First-principles data

MACE-MPA-0 (machine-learned potential) run on Ni2GeSi2 [I4/mmm] (remark: doubtful: it relaxed to a cell whose proportions differ from the given one's by over 8%) finished: minimum optical phonon frequency ω_min at the Γ point (imaginary modes negative) = -71.50 cm-1